First-principles data

With r2SCAN meta-GGA, we obtain for the (100) surface of MgPbO2 in P4/nmm (9.6 Å film) an ionisation energy of 5.14 eV. With WC, we obtain for Ti2TaNbCo12 in I4/mmm, tetragonal a near-Fermi-level density of states (DOS, window half-width ≈ 0.4 eV) of 1.168 states/eV per atom. With r2SCAN+D3(BJ), we obtain for Sn2SSe3 in Pc, monoclinic an average interlayer spacing of 6.168 Å. With r2SCAN meta-GGA, we obtain for Se at the P position (site 3 of 3) in Ga2PAs in C2, monoclinic (site fraction 1/9) (remark: doubtful: it includes the strain energy of another functional's geometry) an energy of substitution of 0.68 eV. Calculations on a neutral vacant Si site (site 3 of 4) in Si4Ge3Sn in Pm, monoclinic (+0.75% biaxial strain in the (100) plane of the ordered structure, 32-atom supercell, referenced to the pure elements) with DFT (PBE) yield a defect formation energy of 1.19 eV. With revPBE, we obtain for a thin film exposing the (110) face of AlP (film thickness ~8 Å) an electron affinity χ of 4.21 eV. Calculations on the (11-20) surface of YInAl2N4 in R3m (4.7 Å film) with DFT (PBEsol) yield an ionisation energy of 4.36 eV. With RPBE, we obtain for In2GaAlO6 in Cm, monoclinic (remark: doubtful: it includes the strain energy of another functional's geometry) a mixing enthalpy with respect to Cm Ga3AlO6 and Cm In3AlO6 of 14.63 meV per atom. Calculations on a (1 1 0)-oriented RhPd surface in P4/mmm, tetragonal (9.6-Å-thick slab) with DFT (PBEsol) yield a vacuum work function of 5.20 eV. With DFT-LDA, we obtain for Sb4Se3TeS2 in Pm a highest Γ-point phonon frequency of the simulation cell of 238.6 cm-1 and a mixing enthalpy with respect to P2/m Sb4Se3Te3 and P2/m Sb4Se3S3 of -6.354 meV per atom. With DFT (PBEsol), we obtain for a (0 0 1)-oriented rock salt AgCl surface in Fm-3m, cubic (16.9-Å-thick slab) a surface energy σ of 0.26 J/m^2. Calculations on Te at the S position in metacinnabar (HgS) (site fraction 1/16) with PET-MAD-S 1.6 (machine-learned potential) yield an energy of substitution of 0.23 eV. With PET-OMAD-S (machine-learned potential), we obtain for In8Al3GaP12 in P1, triclinic a longitudinal sound velocity v_l (polycrystalline) of 5.198 km/s, a polycrystalline transverse sound velocity of 2.796 km/s and a Θ_D (elastic) of 324.0 K. With r2SCAN meta-GGA, we obtain for a (11-20)-oriented ScCdInO4 surface in R3m, rhombohedral (3.4-Å-thick slab) an electron affinity χ of 3.82 eV. With DFT (PBEsol), we obtain for a (0 0 1)-oriented Ti2NbN3 surface in I4/mmm, tetragonal (6.4-Å-thick slab) a vacuum work function of 3.16 eV. With DFT (PBE), we obtain for a neutral native Sc interstitial in Y2Sc3N5 in C2/m, monoclinic (30 atoms per supercell, pure elements as reference) (remark: doubtful: it includes the strain energy of another functional's geometry) a defect formation energy of 6.08 eV. With DFT (PBEsol), we obtain for a (0001)-oriented Nb2WMo2 surface in R-3m, rhombohedral (4.6-Å-thick slab) a surface energy σ of 3.42 J/m^2. Calculations on the (11-20) surface of hexagonal WO3 in P6/mmm (8.6 Å film) with DFT (PBEsol) yield a nearest-neighbor distance averaged over all atoms of 1.916 Å, a distance between the top and bottom atomic planes of the slab of 6.921 Å and a shortest interatomic contact of 1.852 Å. Calculations on a (0 0 1)-oriented rock salt ZnO surface (4.3-Å-thick slab) with DFT (PBEsol) yield an electron affinity χ of 4.42 eV. When ZnO (P63mc) is measured, the electron affinity is 4.35 eV (approximate). Calculations on a (0001)-oriented SnO2 surface in P3221, trigonal (6.4-Å-thick slab) with HSE06@PBE yield an electron affinity χ of 6.48 eV. As measured, SnO2 (P42/mnm) has an electron affinity of 4.45 eV. Calculations on C at the N position (site 1 of 2) in beta-Si3N4 (x_C = 12.5%) with GFN1-xTB (tight binding) yield a calculated largest spacing between adjacent energy levels near the Fermi level of 3.764 eV and a calculated gap between the highest occupied and lowest unoccupied levels of 0.000 eV. As measured, undoped Si3N4 (c (cubic), Fd-3m) has a band gap of 4.8 eV. Calculations on N at the C position in Nb2CAl in R-3m, rhombohedral (site fraction 1/7) with DFT (PBE) yield an energy of substitution of -0.63 eV. Calculations on InMo7 in Im-3m with PET-OMat-S (machine-learned potential) yield a heat of formation of 0.22 eV per atom. With DFT-LDA, we obtain for Bi at the Sn position in ZnSnO3 in C2/m, monoclinic (site fraction 1/6) a total spin moment per cell of 0.925 μB and a largest local magnetic moment (spin contribution) of 0.221 μB. Calculations on a neutral vacant Cd site (site 2 of 2) in MgCd2ZnO4 in Pm, monoclinic (calculated in a cell of 32 atoms) with DFT (PBEsol) yield an average displacement of first-nearest-neighbor atoms away from the defect site of 0.201 Å and a maximum host-atom displacement of 0.570 Å. Calculations on In4AsN3 in P-43m, cubic with PET-MAD-S 1.6 (machine-learned potential) yield a volume of 18.3 Å³ per atom. Calculations on a neutral vacant N site (next to 1 Ga and 3 In) in InGaN2 in P3m1, trigonal (36-atom supercell, +1% in-plane biaxial strain, (0001)-oriented in the ordered crystal's frame) with DFT (PBEsol) yield an average displacement of first-nearest-neighbor atoms away from the defect site of -0.075 Å and a maximum host-atom displacement of 0.158 Å. With DFT (PBEsol), we obtain for a (1 1 0)-oriented MgNi2Ga surface in Fm-3m, cubic (4.1-Å-thick slab) a near-Fermi-level density of states (DOS, window half-width ≈ 0.2 eV) of 0.571 states/eV per atom. With DFT (PBEsol), we obtain for SnGeSi2O8 in Pm, monoclinic a heat of formation of -2.15 eV per atom. With r2SCAN meta-GGA, we obtain for Ba2N in R-3m, rhombohedral a near-Fermi-level density of states (DOS, window half-width ≈ 0.2 eV) of 0.528 states/eV per atom and an average electron speed at the Fermi level of 3.119 10⁵ m/s. With PBE+D3, we obtain for a (11-20)-oriented In4AlPAs4 surface in R3m, rhombohedral (6.4-Å-thick slab) an electron affinity χ of 4.41 eV. Calculations on a (11-20)-oriented InAl2As3 surface in P3m1, trigonal (8.2-Å-thick slab) with r2SCAN meta-GGA yield an ionisation energy of 5.50 eV.